First-principles data

Formula; Symmetry; System; Functional; Remark; Result
zinc-blende GeSi; F-43m; Cr_i; HSE; "a lower state may be missing; this method missed its lab check"; "most positive stable charge state 1 e; lowest thermodynamically stable charge state 0.00 e"
one N atom on free-standing graphene with a single C vacancy; -; -; r²SCAN+rVV10; barely checked against measurements; "E_b (most stable site, vs. free atom, positive when bound) 11.66 eV; energy relative to ½ N2 (at its deepest site) -6.89 eV; energy relative to an adatom on the pristine sheet (at its deepest site) -11.21 eV"
β-Si3N4(0001) surface with 6.0 NH2/nm² and 6.0 NH/nm²; -; reaction N-H* + SiH2Cl2 → N-SiH2Cl* + HCl (first ligand exchange), 1.50 nm² cell; rev-vdW-DF2//r²SCAN+rVV10; not checked against measurements; "binding energy before reaction (negative if bound) -0.46 eV; overall reaction energy, from separated reactants to separated products 0.07 eV; E(separated products, best site found) − E(separated reactants) -0.04 eV; E(adsorbed products) − E(separated reactants), before desorption -0.53 eV; desorption energy of the volatile product 0.59 eV"
[Sb(C6H4O2)(OH)(H2O)] (solvent: water); -; "seesaw, singlet, ligand bound by 2 phenolic O; ligand, in any protonation state: catecholate"; B3LYP-D4/C-PCM with no outer waters; -; maximum harmonic frequency ω_max 3821 cm^-1
bare Cu(111); -; "reaction [CH3S]* + Ru(tmm)(CO)3 → [CH3S]Ru(tmm)(CO)2* + CO (Ru(tmm)(CO)3 = tricarbonyl(trimethylenemethane)ruthenium) at a full inhibitor layer of methanethiol (bound by MeSH → CH3S* + ½ H2; 6.1 per nm²), 1.48 nm² cell"; rev-vdW-DF2//r²SCAN+rVV10; not checked against measurements; "ΔE_r for forming the adsorbed products from the non-interacting reactants 1.02 eV; energy of the separated products relative to the separated reactants 1.05 eV"
monoclinic IGZO; P2/m; (V_In–Ga_Zn) defect complex, Ga and Zn ordered in rows, charge -1, spin 1/2, on the In site with 6 O at a mean 2.19 Å, about Cs symmetry, nucleus: Ga with 4 O at 1.81 to 1.90 Å, part of the defect, 5.72 Å from the atom with the most spin; r²SCAN on HSE06 geometries; -; "⁶⁹Ga quadrupole coupling constant -12.2 MHz; ∫(ρ↑ − ρ↓) dV over the atom's Voronoi cell 0.000 electrons"
a C dangling bond (backed by three Si) near the interface of SiO2 on the polar faces of 4H-SiC (model 4); -; 0.8 Å into the 4H-SiC from interface 2, the C face, (000-1), of 4H-SiC against SiO2, total charge 0, reaction: C• + H2 → C-H + H; LC-ωPBE; "one path at one site in one model; the products have a lower arrangement; the same calculation in HSE06 missed its lab check"; "E_a,rev 0.37 eV; reaction energy (negative = exothermic) -0.20 eV"
a-InZnO (In:Zn = 1:3); -; "In atom (neighbours O at 2.04, 2.04, 2.11 and 2.22 Å; nearest metal Zn at 2.96 Å; 2.32 Å from the defect) at an O vacancy (charge +1; the missing O was bonded to 2 In and 1 Zn; nearest metals Zn at 1.8 Å, In at 2.2 Å, In at 2.3 Å, Zn at 3.2 Å and Zn at 3.3 Å)"; HSE06 on r²SCAN geometries; "not checked against measurements; a learned potential made the glass; it may ionize in a larger cell; this method's Ga and In couplings were 30 to 70% too small in two measured radicals; the isotropic part lacks core polarization; this form is never the stable one in HSE06"; "¹¹⁵In Fermi contact hyperfine coupling 155 MHz; ¹¹⁵In hyperfine coupling tensor principal component (smallest in magnitude) 144 MHz; intermediate-magnitude principal value of the ¹¹⁵In hyperfine tensor 145 MHz; ¹¹⁵In hyperfine coupling tensor principal component (largest in magnitude) 175 MHz"
tetragonal CdTi2; I4/mmm; r2SCAN structure; LAK + Boltzmann transport with a constant relaxation time; "the same calculation in r2SCAN missed its lab check on Hall coefficients for a constant mean free path; a component's sign depends on the scattering that is assumed"; "low-field ordinary Hall constant at 295 K for a field applied along the a direction (positive if hole-like) 11.0 ×10⁻¹⁰ m³/C; R_H (ordinary, B → 0, B ∥ c, T = 295 K, negative if electron-like) 2.42 ×10⁻¹⁰ m³/C; directionally averaged low-field Hall coefficient R_0 at T = 295 K 8.11 ×10⁻¹⁰ m³/C"
vacancy-compensated Gd-doped Pca2₁ Hf0.5Zr0.5O2, Gd on 6.25% of cation sites and vacancies on 1.56% of O sites; -; stress-free, one quasi-random Hf15Zr15Gd2O63 cell; r²SCAN+rVV10; -; "theoretical density 8.208 g/cm^3; effective frequency of the polar phonons 301 cm^-1"
TiO2 (rutile); -; (100) film strained 25% of the way to the lattice of MoO2, space group Pnnm; DD-PBE0 on r²SCAN+rVV10 geometries; not checked against measurements; calculated band gap 3.05 eV
the gas-phase reaction [InEtCl2]2 → 2 InEtCl2; -; -; a collision-limit estimate on PBE0-D3(BJ); not checked against measurements; "upper bound on log10(k∞/s⁻¹) at 200 °C 5.1; upper bound on log10(k∞/s⁻¹) at 300 °C 7.7; upper bound on log10(k∞/s⁻¹) at 400 °C 9.5"
the gas-phase dissociative electron attachment e⁻ + MoCl(OH) → MoCl⁻ + OH; -; -; ωB97M-V//ωB97X-D3(BJ); "not checked against measurements; a ground state's spin is unsure"; thermodynamic threshold energy at 0 K 2.91 eV
reaction CH2NH(a) → CH2N(a) + H(a) on IrSi(011), Si termination, b < a < c axis convention; -; -; rev-vdW-DF2; this method missed its lab check; "forward barrier E_a,fwd, referenced to the adsorbed reactant 1.06 eV; E_TS relative to the gas-phase reactant -0.63 eV"
amorphous HfO2 sandwiched between W(110) electrodes with 6.2 additional O atoms/nm²; -; "O atom (bonded to 2 W at 2.15 to 2.16 Å and 2 Hf at 2.21 to 2.35 Å; 1.6 Å into the amorphous HfO2 from the electrode's outer plane) in a stack"; LAK ΔSCF on r²SCAN geometries; "atoms' shifts narrowly missed their lab check; one small model of the interface; the stack has a lower, rebuilt form; the shift's zero is unsure by a few tenths of an eV"; ΔE_B(O 1s) relative to the a-HfO2 average taken 3–5.5 Å from the metal electrode -0.52 eV
isolated neutral Cr–Mn atom pair; -; lowest electronic state found, classical scattering by the repulsive part of the potential, Mn striking Cr at rest, by laboratory energy; scalar-relativistic r²SCAN; not checked against measurements; "nuclear stopping power per unit atomic number density at 206 eV 285 eV Å²; nuclear stopping power per unit atomic number density at 617 eV 542 eV Å²; nuclear stopping power per unit atomic number density at 2057 eV 1020 eV Å²; nuclear stopping power per unit atomic number density at 6170 eV 1570 eV Å²"